Calculated properties

SmNpN2Te (P21/m) / r²SCAN (remark: 4f levels left out) / energy of formation including the spin-orbit interaction -1.683 eV atom⁻¹
Ce2PuN2Se2 (C2/m) / r²SCAN / energy of formation including the spin-orbit interaction -1.962 eV atom⁻¹ / DOS at the Fermi level (SOC included) 0.50 per eV per atom
K3Pm3US8 (potassium promethium uranium sulfide) (R-3m) / r²SCAN+rVV10 (remark: 4f levels left out) / energy of formation including the spin-orbit interaction -2.075 eV atom⁻¹